We ran LAK on r²SCAN geometries on an O atom (bonded to 4 Zn; 3.76 Å from the defect) at interstitial H (charge +1; as a hydroxyl; nearest metals Zn at 2.2 Å, Zn at 2.4 Å, Zn at 2.4 Å, Zn at 2.7 Å and In at 2.7 Å) in amorphous indium zinc oxide with an atomic In:Zn ratio of 1:5 (remark: such values missed their lab check; a learned potential made the glass; includes a lasting rearrangement of the glass) and found that its oxygen-17 quadrupolar coupling C_Q is 1.82 MHz.
When an O atom (bonded to 2 In and 1 Zn; to 2 In and 2 Zn without the defect; 2.60 Å from the defect) at interstitial H (charge -1; as H on metal; nearest metals Zn at 1.6 Å, In at 2.0 Å, Zn at 2.4 Å, Zn at 2.6 Å and Zn at 3.2 Å) in amorphous In-Ga-Zn oxide (In:Ga:Zn = 5:1:6) is calculated with HSE06 on r²SCAN geometries (remark: such values missed their lab check; a learned potential made the glass; usually not the lowest form at this charge; includes a lasting rearrangement of the glass), the oxygen-17 quadrupolar coupling C_Q is 4.18 MHz.
We ran r²SCAN on an O atom (bonded to 1 In and 2 Ga; 3.71 Å from the defect) at an O vacancy holding two H (charge 0; as two H on metals; the missing O was bonded to 1 In, 2 Ga and 1 Zn; nearest metals Ga at 1.7 Å, Zn at 1.8 Å, In at 2.2 Å, Ga at 3.1 Å and In at 3.7 Å) in amorphous 2:1:1 indium-gallium-zinc oxide (remark: such values missed their lab check; a learned potential made the glass) and found that its oxygen-17 quadrupolar coupling C_Q is -4.47 MHz and its asymmetry parameter of the nuclear quadrupole interaction is 0.69.
We ran LAK on r²SCAN geometries on an O atom (bonded to 3 In and 1 Zn; 2.99 Å from the defect) at an O vacancy holding one H (charge +1; as H on metal; the missing O was bonded to 4 In; nearest metals In at 2.0 Å, In at 2.4 Å, In at 2.5 Å, In at 2.7 Å and Zn at 3.1 Å) in amorphous indium zinc oxide with an atomic In:Zn ratio of 5:1 (remark: such values missed their lab check; a learned potential made the glass) and found that its oxygen-17 quadrupolar coupling C_Q is 1.96 MHz.
We ran r²SCAN on an O atom (bonded to 3 In; 3.23 Å from the defect) at an O vacancy with one H 2.6 Å away (charge -1; as H on metal; the missing O was bonded to 4 In; the metals nearest to the vacant site are In at 1.8 Å, In at 2.1 Å, In at 2.3 Å, In at 3.0 Å and In at 3.9 Å) in In2O3 in the amorphous state (remark: such values missed their lab check; a learned potential made the glass; it may ionize in a larger cell; metals trap two of the electrons, and in HSE06 such forms are almost never as stable as charge +1) and found that its oxygen-17 quadrupolar coupling C_Q is 3.90 MHz and its asymmetry parameter of the nuclear quadrupole interaction is 0.48.
We ran LAK on r²SCAN geometries on an O atom (bonded to 3 In and 1 Zn at 1.97 to 2.25 Å) in amorphous 3:1:1 indium-gallium-zinc oxide (melt-quench model no. 5, without defects) (remark: such values missed their lab check; a learned potential made the glass) and found that its oxygen-17 quadrupolar coupling C_Q is 1.53 MHz.
When an O atom (bonded to 3 Zn; 2.52 Å from the defect) at interstitial H (charge -1; as H on metal; nearest metals Ga at 1.6 Å, Zn at 1.7 Å, Zn at 2.8 Å, Ga at 3.1 Å and Zn at 3.4 Å) in amorphous gallium zinc oxide with an atomic Ga:Zn ratio of 1:2 is calculated with HSE06 on r²SCAN geometries (remark: such values missed their lab check; a learned potential made the glass; usually not the lowest form at this charge; includes a lasting rearrangement of the glass), the oxygen-17 quadrupolar coupling C_Q is 5.50 MHz.
We ran r²SCAN with semicore states on an O atom (bonded to 3 Ga at 1.82 to 1.97 Å) in amorphous Ga-Zn oxide (Ga:Zn = 5:1) (defect-free, quenched sample 7) (remark: such values missed their lab check; a learned potential made the glass) and found that its oxygen-17 quadrupolar coupling C_Q is 5.77 MHz.
We ran r²SCAN on an O atom (neighbours Ga at 1.84 Å (which has 4 O), Zn at 1.87 Å (3 O), Zn at 1.90 Å (3 O); 3.25 Å from the defect) at an O vacancy with one H 2.5 Å away (charge -1; as H on metal; the missing O was bonded to 1 In and 2 Zn; the metals nearest to the vacant site are Zn at 1.2 Å, In at 1.9 Å, Zn at 2.8 Å, Ga at 3.1 Å and Ga at 3.4 Å) in a-InGaZnO4 at a low density of 5.24 g/cm³ (remark: such values missed their lab check; a learned potential made the glass; metals trap two of the electrons, and in HSE06 such forms are almost never as stable as charge +1) and found that its oxygen-17 quadrupolar coupling C_Q is 5.34 MHz and its asymmetry parameter of the nuclear quadrupole interaction is 0.24.
When an O atom (bonded to 2 Ga and 1 Zn; 3.59 Å from the defect) at an O vacancy (charge 0; the missing O was bonded to 1 In, 1 Ga and 1 Zn; nearest metals Ga at 1.7 Å, In at 1.8 Å, Zn at 1.9 Å, Ga at 3.7 Å and In at 4.0 Å) in amorphous 1:2:1 indium-gallium-zinc oxide is calculated with r²SCAN (remark: such values missed their lab check; a learned potential made the glass), the oxygen-17 quadrupolar coupling C_Q is 4.96 MHz and the asymmetry parameter of the nuclear quadrupole interaction is 0.89.
We ran r²SCAN on an O atom (bonded to 3 In; 3.32 Å from the defect) at an O vacancy with one H 3.1 Å away (charge -1; as H on metal; the missing O was bonded to 4 In; the metals nearest to the vacant site are In at 1.7 Å, In at 1.9 Å, In at 2.2 Å, In at 3.1 Å and In at 3.7 Å) in amorphous 10:1:1 indium-gallium-zinc oxide (remark: such values missed their lab check; a learned potential made the glass; it may ionize in a larger cell; metals trap two of the electrons, and in HSE06 such forms are almost never as stable as charge +1) and found that its oxygen-17 quadrupolar coupling C_Q is 4.93 MHz and its asymmetry parameter of the nuclear quadrupole interaction is 0.83.
When an O atom (bonded to 1 In and 2 Ga at 1.84 to 2.14 Å) in amorphous In-Ga oxide (In:Ga = 1:2) (defect-free, quenched sample 4) is calculated with r²SCAN with semicore states (remark: such values missed their lab check; a learned potential made the glass), the oxygen-17 quadrupolar coupling C_Q is 5.25 MHz.
We ran LAK on r²SCAN geometries on an O atom (bonded to 4 In at 2.07 to 2.25 Å) in amorphous indium zinc oxide with an atomic In:Zn ratio of 2:1 (melt-quench model no. 4, without defects) (remark: such values missed their lab check; a learned potential made the glass) and found that its oxygen-17 quadrupolar coupling C_Q is 0.51 MHz.
We ran HSE06 on r²SCAN geometries on an O atom (bonded to 2 In and 2 Ga; 2.94 Å from the defect) at an O vacancy (charge 0; the missing O was bonded to 1 In, 1 Ga and 1 Zn; nearest metals Zn at 2.1 Å, In at 2.3 Å, Ga at 2.5 Å, Ga at 2.6 Å and Zn at 3.2 Å) in amorphous 3:2:1 indium-gallium-zinc oxide (remark: such values missed their lab check; a learned potential made the glass) and found that its oxygen-17 quadrupolar coupling C_Q is 4.03 MHz.
When an O atom (bonded to 2 In and 2 Zn; 3.86 Å from the defect) at an O vacancy (charge +2; the missing O was bonded to 1 In and 3 Zn; nearest metals Zn at 2.5 Å, In at 2.8 Å, Zn at 2.9 Å, Zn at 3.0 Å and Zn at 3.1 Å) in amorphous indium zinc oxide with an atomic In:Zn ratio of 1:2 is calculated with r²SCAN (remark: such values missed their lab check; a learned potential made the glass), the oxygen-17 quadrupolar coupling C_Q is -2.45 MHz and the asymmetry parameter of the nuclear quadrupole interaction is 0.36.
We ran r²SCAN on an O atom (bonded to 3 In and 1 Zn; 3.58 Å from the defect) at an O vacancy with one H 2.3 Å away (charge -1; as H on metal; the missing O was bonded to 1 In and 3 Zn; the metals nearest to the vacant site are In at 1.5 Å, Zn at 1.7 Å, Zn at 1.9 Å, Zn at 2.4 Å and Zn at 3.4 Å) in amorphous indium zinc oxide with an atomic In:Zn ratio of 1:1 (remark: such values missed their lab check; a learned potential made the glass; it may ionize in a larger cell; metals trap two of the electrons, and in HSE06 such forms are almost never as stable as charge +1) and found that its oxygen-17 quadrupolar coupling C_Q is 2.49 MHz and its asymmetry parameter of the nuclear quadrupole interaction is 0.08.